Calculated properties

Al(111) with 3.6 Br per nm² on its terrace, etch step *AlBr + *Br → AlBr2(g) (the Al is an adatom, and takes Br from the terrace), 1.10 nm² cell / transition-state theory on RPBE//r²SCAN+rVV10 (remark: not checked against measurements; another form of the site takes a further ligand with no barrier; the products lie above the transition state; the saddle may be that of another motion) / log10 of the rate constant of crossing the barrier in s⁻¹ (from the start of the path, 25 °C): 11.3 / log10 of the rate constant of crossing the barrier in s⁻¹ (from the start of the path, 250 °C): 11.7 / log10 of the rate constant of crossing the barrier in s⁻¹ (from the start of the path, 600 °C): 11.9
Mg substituting for one Sc atom at a depth of 0.2 Å in Al/Sc-terminated Al$_3$Sc(111) / RPBE on rescaled rev-vdW-DF2 geometries (remark: the same calculation in rev-vdW-DF2 missed its lab check on pure metals) / substitution energy (Mg taken from solid Mg, Sc returned to solid Sc): 1.33 eV / segregation energy (from the like site 4.9 Å deep, negative if this site is favored): -0.70 eV
an adatom of H on the S face on free-standing monolayer MoSSe (Janus 2H) / dielectric-dependent range-separated hybrid r²SCAN / most stable charge with Fermi level in mid gap: 1 e / highest stable charge: 1 e / lowest stable charge: -1 e
the gas-phase ion-pair formation e⁻ + CH2FCF3 → CF3⁻ + CH2F⁺ + e⁻, parent molecule: 1,1,1,2-tetrafluoroethane / ωB97M-V//ωB97X-D3(BJ) (remark: not checked against measurements) / thermochemical threshold energy at 0 K: 11.31 eV
product-side complex on the gas-phase silylation pathway from RhCl(PF3)2 + Si2H6 to Rh(SiH3)(PF3)2 + SiH3Cl, spin singlet / ωB97X-D3(BJ) / entropy at 298 K and 1 bar relative to the separated reactants: -173.2 J/(mol K) / Rh-Si distance (additional bond between the two reactants): 2.30 Å / Rh-Si Mayer bond order (additional bond between the two reactants): 0.86 / Rh-H distance (additional bond between the two reactants): 1.65 Å / Rh-H Mayer bond order (additional bond between the two reactants): 0.56 / P-Si distance (additional bond between the two reactants): 3.09 Å
the reaction HI* → H* + I* on Al-terminated θ-CuAl2(001) precovered with 13.7 O per nm², 1.46 nm² cell / harmonic transition-state theory on r²SCAN+rVV10//rev-vdW-DF2 (remark: the same calculation in rev-vdW-DF2 missed its lab check on clean surfaces' barriers; the surface itself rearranges; the layer rearranges into a lower form than its reference; an adsorbed state may be short-lived; the layer has a lower arrangement that the search missed; the barrier may be far too high, as the path may not begin at the reactant's lowest pose; the saddle has no imaginary mode on a rigid slab; counts from the reactant's rearranged layer; the top may be too high, as its layer is in a higher form than the reactant's; may include a further rebuilding of the surface; the saddle is mainly another motion than the bond's breaking) / log10 of the forward rate constant in s⁻¹ (200 °C): 1.8 / log10 of the forward rate constant in s⁻¹ (300 °C): 3.6 / log10 of the forward rate constant in s⁻¹ (400 °C): 4.9
Mo–ring bond cleavage in Mo(cyclo[CCHCHCHCHCH])(C$_6$H$_6$)* on Mo(321) to give adsorbed Mo(C$_6$H$_6$) and adsorbed cyclo[CCHCHCHCHCH] / optB88-vdW//rev-vdW-DF2 (remark: this method puts whole depositions too far uphill) / reaction energy (each species adsorbed separately): -0.11 eV
the aqueous cleavage of the Ga-O bond of Ga(OH)2(H2O)-OZn(OH)(H2O)2 (a cluster model of an oxide of In, Ga, Zn or Sn, such as IGZO or ITO) by acid hydrolysis with H3O⁺, 3 further explicit waters, etchant at 1 mol/L, hydrolysis / r²SCAN-D4/SMD//B3LYP-D4 (remark: this method missed its lab check; the change with temperature is unreliable; the metal has fewer neighbors than in many solids, so may react far more easily than its film; the metal may hold too few waters; ωB97M-V's barriers on metals are below measured ones; forms with a further bridge, which can be much lower, were left out) / log10 of the Eyring rate per bond in s⁻¹ (80 °C, 1 mol/L of etchant): 3.2 / log10 of the Eyring rate per bond in s⁻¹ (160 °C, 1 mol/L of etchant): 4.8
iridium (No. 225), 3-layer microtwin on (111), both faces together / DFT (r2SCAN) (remark: rough) / expansion normal to the fault: 0.01 Å
Ta(CH$_3$NCH$_2$)* → Ta* + CH$_3$NCH$_2$* on the Al-terminated (110) surface of Al$_3$Ta / RPBE//rev-vdW-DF2 / activation barrier from the adsorbed reactant: 1.44 eV
gas-phase reaction CoCl2(AsH3) → CoCl2 + AsH3 / a collision-limit estimate on r²SCAN-D4//PBE0-D3(BJ) (remark: not checked against measurements) / log10 of an upper bound on the high-pressure rate constant in s⁻¹ (200 °C): 9.9 / log10 of an upper bound on the high-pressure rate constant in s⁻¹ (300 °C): 10.9 / log10 of an upper bound on the high-pressure rate constant in s⁻¹ (400 °C): 11.6
amorphous SiO$_2$ surface with an OH density of 4.1 nm⁻², reaction O-H* + MoO2Cl2 → O-MoO2Cl* + HCl at a full inhibitor layer of trimethoxy(phenyl)silane (bound by SiPh(OMe)3 + H* → SiC8H11O2* + CH4O; 2.1 per nm²), 1.45 nm² cell, gas at 10 Pa / transition-state theory on HSE06-D3(BJ)//r²SCAN+rVV10 (remark: not checked against measurements; one patch of a glass that a learned potential made; the slab has a lower form; with estimated vibrations) / log10 of the net rate per site in s⁻¹, ignoring competing reactions (250 °C): 0.5 / log10 of the net rate per site in s⁻¹, ignoring competing reactions (400 °C): 0.2 / log10 of the net rate per site in s⁻¹, ignoring competing reactions (550 °C): 0.0
hydrogen-passivated (2×1) reconstruction of the silicon (001) surface, outside the reaction site, reaction GeCl4(g) → GeCl3* + Cl* (dissociative adsorption; GeCl3 goes to the Ge atom and Cl to the Si atom) at the two atoms of one dimer (bare Si and bare Ge), 2.36 nm² cell / r²SCAN+rVV10 (remark: this method missed its lab check on barriers) / activation barrier (from the adsorbed state): 0.09 eV / transition-state energy (relative to the separated reactants): -0.33 eV / reverse barrier: 2.74 eV / overall barrier (largest rise from any state to a later one): 0.09 eV
gas-phase dissociative ionization e⁻ + GaCl2(NHtBu) → GaCl(NHtBu) + Cl⁺ + 2 e⁻ / PBE0-D3(BJ)//ωB97X-D3(BJ) (remark: not checked against measurements) / thermochemical threshold energy at 0 K: 17.24 eV
N_O defect in a-In-Zn-O (In/Zn = 2/1), charge +1, as N bonded to an O, with O bonded to Zn at 2.02 Å, In at 2.09 Å, and N bonded to In at 2.11 Å, In at 2.15 Å, In at 2.27 Å / DFT (r2SCAN) (remark: a learned potential made the glass) / O-N bond length: 1.502 Å / highest harmonic wavenumber of the defect's atoms, with the host held: 827 cm-1 / Bader charge of that O: -0.92 e / Bader charge of that N: -0.85 e
tetragonal P42/nmc HfO$_2$ with Y and Ta substituting 12.5% and 12.5% of the cations, respectively, stress-free, one quasi-random Hf24Y4Ta4O64 cell / r²SCAN+rVV10 (remark: not checked against measurements) / shortest edge of the pseudocubic cell: 5.084 Å / middle edge of the pseudocubic cell: 5.096 Å / longest edge of the pseudocubic cell: 5.165 Å